Formula  Symmetry  Method  Enthalpy of formation [eV/atom]
Ba2O3Pb  P-1, #2  r²SCAN  -2.3
Sc3Ir3Ge2B  P-62m  r²SCAN  -1.0
CaSn2Y  Amm2, #38  r²SCAN  -0.8
S5Sb2Sr2  P2_1/c, #14  r2SCAN+rVV10  -1.3
Nb2Co2Au  P4/mbm  r²SCAN  -0.1
Li6Ti2O7  P-1  r²SCAN  -2.7
AgNbS4  P1, #1  r²SCAN  -0.6
RbAgHCl3  C2/m  r2SCAN+rVV10  -1.1
CsNa3P4O12·4H2O  Imm2  r²SCAN  -1.9
Ba3In2WO9  Immm  r²SCAN  -2.6
C4H8N2O3  P21/c  r2SCAN+rVV10  -0.5
TiV3W2  P-3m1  r²SCAN  0.0
MgNi9Zr2  P4/mmm, #123  r²SCAN  -0.3
BiCLa4Sb  Cmcm, #63  r2SCAN+rVV10  -0.9
AsScZr  P4/nmm, #129  r²SCAN  -1.0
MnIn2SnO6  R-3  r2SCAN+U  -1.9
Br5InRb2Sn  Cmc2_1, #36  r2SCAN+rVV10  -1.3
MoW2  P-3m1, #164  r²SCAN  0.0
Ti3Cu2In3  P-62m  r²SCAN  -0.2
K3Ce3ZrS8  R-3m  r2SCAN+rVV10  -2.1
Cr2Pd8As  Immm  r²SCAN  -0.2
Al2BaO6Te  C2/c, #15  r²SCAN  -2.6
CoGa8Ho2  P4/mmm, #123  r²SCAN  -0.5
MoO6PoZn  P2_12_12, #18  r2SCAN+rVV10  -1.7